First-principles data

| Compound | Space group | System | Theory | Remark | Result |
|---|---|---|---|---|---|
| Ni2Si | Pnma | Si vacancy | DFT (r2SCAN) | not checked against measurements | migration volume (along b) 1.4 Å³; Vineyard attempt frequency (along b) 28 THz; magnitude of the saddle's imaginary frequency (along b) 2.4 THz |
| HfSi2 | Cmcm | Si on Hf's site paired with one Hf vacancy | DFT (r2SCAN) | not checked against measurements; a lower path may exist | migration volume (along c) 10.7 Å³; Vineyard attempt frequency (along c) 13 THz; magnitude of the saddle's imaginary frequency (along c) 1.8 THz |